First-principles data

underdense amorphous InGaZnO4 of density 5.53 g/cm³, O atom (bonded to 1 Ga and 2 Zn at 1.86 to 1.95 Å), defect-free, quenched sample 5; HSE06 on r²SCAN geometries (remark: such values missed their lab check; a learned potential made the glass); ¹⁷O quadrupole coupling constant (C_Q) 3.59 MHz
gas-phase dissociative ionization e⁻ + Zn(allyl)Me → Zn(allyl)⁺ + CH3 + 2 e⁻; PBE0-D3(BJ)//ωB97X-D3(BJ) (remark: not checked against measurements); 0 K thermochemical limit for the reaction 9.87 eV
wurtzite-type AlN with gadolinium substituted on 8.33% of the cation sites, (0001) film at -3% biaxial strain, one quasi-random Al44Gd4N48 cell; PBEsol (remark: not checked against measurements); piezoelectrically stiffened longitudinal sound velocity along the c axis 9.78 km/s
an O vacancy near the interface of amorphous HfO2 on amorphous InGaZn4O7, 5.1 Å into the amorphous InGaZn4O7 from interface 2, at a site bonded to 2 Ga + 2 Zn, Fermi level at the VBM of amorphous InGaZn4O7, against O2 molecules; r2SCAN (remark: one site in one model; not checked against measurements); defect formation energy in charge state 0 4.34 eV